Simulation summary

According to rVV10, Re2 S2 Se4 W1 (#8) has a K$_{0}$ of 50 GPa.
At the rVV10 level, Hf3 S4 Te2 (#12) (+1% (100) biaxial strain) shows a mean density of states in a window of roughly ±0.2 eV centred on E$_{F}$ of 0.146 states/eV per atom, a ΔE vs. the undeformed cell of 0.763 meV/atom and a half-trace of the in-plane stress tensor (compression negative) of 0.512 GPa.
According to DFT (PBEsol), YNi3Cu2 (P6/mmm) (-0.75% biaxial strain in the (0001) plane) (remark: without LO-TO splitting) has a highest-frequency Γ mode without LO–TO splitting of 319 cm⁻¹.
According to SCAN0, ScTaO4 (I41md) (on the lattice of IrTaO4) has a computed minimum direct energy gap of 6.056 eV.
At the DD-r2SCANH level, Al1 N1 (+2% axial strain along [0001] at fixed cross-section) shows a computed minimum direct energy gap of 6.426 eV. Measurements on unstrained Al1 N1 (wurtzite, P63mc) find a band gap of 6.0 eV (300 K).
According to DFT (PBEsol), Cl1 Li1 O2 (#15) has a m$_{h}$* (harmonic average over directions) of 2.636 m0, a VRH shear modulus G of 13.40 GPa, a Hill-averaged Young's modulus of 35.36 GPa, a ν$_{VRH}$ of 0.319 and a polycrystalline longitudinal elastic wave velocity v$_{l}$ of 4.423 km s⁻¹.
At the DFT (PBEsol) level, K1 S8 (#119) shows a volume of 28.6 A^3/atom.
According to DFT (r2SCAN), As2 Ni2 O7 (#12) (under 15 GPa) has a total magnetic moment per atom of 0.36 μB/atom.
At the v2-sregTM level, Al1 B4 P4 Sb1 (#44) shows a computed band gap of 0.00 eV.
At the DFT (PBEsol) level, Hf1 W1 (#227) (remark: without LO-TO splitting) shows a highest-frequency Γ mode without LO–TO splitting of 166 cm⁻¹.
At the DFT (PBEsol) level, Y5B (R-3m) shows an elastic stiffness constant C$_{44}$ of 19.55 GPa, a ν$_{VRH}$ of 0.361, a polycrystalline longitudinal elastic wave velocity v$_{l}$ of 3.619 km s⁻¹, a transverse sound velocity v$_{t}$ of the polycrystalline aggregate of 1.689 km s⁻¹ and a Debye temperature from elastic constants of 188.0 K.
At the DFT (r2SCAN) level, Cu2 Fe1 Pd1 (#99) shows a lowest zone-center optical phonon frequency (negative if imaginary) of 115.3 cm⁻¹.
At the hybrid DFT (HSE06) level, Bi1 Hf1 Ti2 (#123) (constrained to the Ti$_{2}$TaBi lattice) shows a lowest zone-center optical phonon frequency (negative if imaginary) of 109.1 cm⁻¹.
At the SOGGA level, NaAgGa2Te4 (I-4) shows an electron band mass of 0.10 m0.
According to DFT (PBEsol), C1 Ge3 Sn2 (#156) (+2.4% (10-10) biaxial strain) has a mean density of states in a window of roughly ±0.2 eV centred on E$_{F}$ of 0.129 states/eV per atom, a ΔE vs. the undeformed cell of 11.41 meV/atom and a half-trace of the in-plane stress tensor (compression negative) of 3.224 GPa.
According to DFT (r2SCAN), rutile-type ZrO2 (P42/mnm) (+2% biaxial strain in the (001) plane) has a lowest zone-center optical phonon frequency (negative if imaginary) of 124.4 cm⁻¹, a lattice thermal conductivity at 300 K, averaged over x, y and z of 14.68 W/m·K, a 300 K lattice thermal conductivity (LTC) transverse to the c axis of 12.08 W/m·K, a phonon thermal conductivity along the c-axis at 300 K of 19.88 W/m·K and an isotropic average of the lattice thermal conductivity tensor at 300 K in the absence of isotopic disorder of 14.87 W/m·K. As measured, unstrained ZrO2 (fluorite, Fm-3m) has a thermal conductivity of 2.1 W/(m K). As measured, unstrained ZrO2 (phase not stated) has a thermal conductivity of 0.0195 W/(cm K) (ceramic, 298 K) and a thermal conductivity of 2.1 W/(m K) (ceramic, 298 K).